Simulation summary

amorphous InGaZnO_x (In/Ga/Zn molar ratio 2/1/3), Zn atom (bonded to 4 O; to 5 O without the defect; 3.77 Å from the defect) at interstitial H (charge +1; as a hydroxyl; nearest metals Zn at 2.3 Å, In at 2.3 Å, Zn at 2.4 Å, Ga at 2.7 Å and Zn at 3.0 Å); LAK on r2SCAN geometries (remark: such values missed their lab check; a learned potential made the glass); C_Q(⁶⁷Zn): -23.0 MHz
low-density a-InGaZnO4 (ρ = 4.75 g/cm³), Zn atom (bonded to 4 O at 1.89 to 1.96 Å), defect-free, quenched sample 8; r2SCAN (remark: such values missed their lab check; a learned potential made the glass); C_Q(⁶⁷Zn): 14.2 MHz; electric field gradient asymmetry parameter: 0.61
gallium zinc oxide (amorphous, 2 Ga per 1 Zn), Zn atom (bonded to 4 O; 3.11 Å from the defect) at an O vacancy (charge 0; the missing O was bonded to 3 Ga; nearest metals Ga at 1.6 Å, Ga at 1.7 Å, Ga at 2.4 Å, Ga at 2.8 Å and Zn at 3.1 Å); LAK on r2SCAN geometries (remark: such values missed their lab check; a learned potential made the glass; includes a lasting rearrangement of the glass); C_Q(⁶⁷Zn): -19.9 MHz
amorphous In-Zn oxide (In:Zn = 1:2), Zn atom (bonded to 4 O; 3.92 Å from the defect) at an O vacancy holding two H (charge 0; as two H on metals; the missing O was bonded to 4 In; nearest metals In at 2.3 Å, In at 2.6 Å, In at 2.6 Å, In at 2.8 Å and Zn at 3.0 Å); r2SCAN (remark: such values missed their lab check; a learned potential made the glass; the sign means little, as η is near 1); C_Q(⁶⁷Zn): 15.6 MHz; electric field gradient asymmetry parameter: 0.90
amorphous InGaZnO_x (In/Ga/Zn molar ratio 5/1/6), Zn atom (bonded to 3 O; to 4 O without the defect; 3.64 Å from the defect) at interstitial H (charge -1; as H on metal; nearest metals Zn at 1.7 Å, In at 2.0 Å, In at 2.8 Å, In at 3.0 Å and Zn at 3.1 Å); LAK on r2SCAN geometries (remark: such values missed their lab check; a learned potential made the glass; usually not the lowest form at this charge); C_Q(⁶⁷Zn): 45.2 MHz
amorphous InGaZnO_x (In/Ga/Zn molar ratio 1/1/2), Zn atom (bonded to 5 O and 1 H; to 5 O without the defect; 1.86 Å from the defect) at interstitial H (charge -1; as H on metal; nearest metals Zn at 1.7 Å, Zn at 1.9 Å, In at 2.2 Å, Zn at 2.7 Å and Ga at 3.5 Å); HSE06 on r2SCAN geometries (remark: such values missed their lab check; a learned potential made the glass; usually not the lowest form at this charge); C_Q(⁶⁷Zn): 21.9 MHz
indium zinc oxide (amorphous, 1 In per 3 Zn), Zn atom (bonded to 4 O at 1.93 to 2.04 Å), defect-free, quenched sample 1; HSE06 on r2SCAN geometries (remark: such values missed their lab check; a learned potential made the glass); C_Q(⁶⁷Zn): 23.4 MHz
indium zinc oxide (amorphous, 1 In per 1 Zn), Zn atom (bonded to 4 O; 2.51 Å from the defect) at interstitial H (charge +1; as a hydroxyl; nearest metals In at 2.3 Å, Zn at 2.5 Å, In at 2.6 Å, In at 2.6 Å and In at 2.9 Å); LAK on r2SCAN geometries (remark: such values missed their lab check; a learned potential made the glass); C_Q(⁶⁷Zn): -20.2 MHz
amorphous InGaZnO_x (In/Ga/Zn molar ratio 2/1/1), Zn atom (bonded to 4 O; 3.05 Å from the defect) at an O vacancy holding one H (charge -1; as H on metal; the missing O was bonded to 3 In and 1 Zn; nearest metals In at 2.0 Å, In at 2.1 Å, Zn at 2.3 Å, In at 2.5 Å and Zn at 3.3 Å); HSE06 on r2SCAN geometries (remark: such values missed their lab check; a learned potential made the glass; it may ionize in a larger cell; metals trap two of the electrons, and in HSE06 such forms are almost never as stable as charge +1; includes a lasting rearrangement of the glass); C_Q(⁶⁷Zn): 24.2 MHz
amorphous InGaZnO_x (In/Ga/Zn molar ratio 1/1/4), Zn atom (bonded to 4 O and 1 H; to 4 O without the defect; 2.23 Å from the defect) at an O vacancy holding one H (charge -1; as H on metal; the missing O was bonded to 1 In and 3 Zn; nearest metals Zn at 1.6 Å, Zn at 1.8 Å, In at 2.0 Å, Zn at 2.1 Å and Zn at 3.5 Å); HSE06 on r2SCAN geometries (remark: such values missed their lab check; a learned potential made the glass; it may ionize in a larger cell; metals trap two of the electrons, and in HSE06 such forms are almost never as stable as charge +1); C_Q(⁶⁷Zn): -20.2 MHz
amorphous In-Ga-Zn oxide (In:Ga:Zn = 1:3:2), Zn atom (bonded to 4 O at 1.94 to 2.12 Å), defect-free, quenched sample 1; HSE06 on r2SCAN geometries (remark: such values missed their lab check; a learned potential made the glass); C_Q(⁶⁷Zn): 27.0 MHz
amorphous In-Zn oxide (In:Zn = 2:1), Zn atom (bonded to 5 O; 3.44 Å from the defect) at an O vacancy holding one H (charge -1; as H on metal; the missing O was bonded to 3 In and 1 Zn; nearest metals Zn at 1.8 Å, In at 1.8 Å, In at 2.2 Å, Zn at 2.9 Å and In at 3.2 Å); r2SCAN (remark: such values missed their lab check; a learned potential made the glass; it may ionize in a larger cell; metals trap two of the electrons, and in HSE06 such forms are almost never as stable as charge +1); C_Q(⁶⁷Zn): 14.3 MHz; electric field gradient asymmetry parameter: 0.88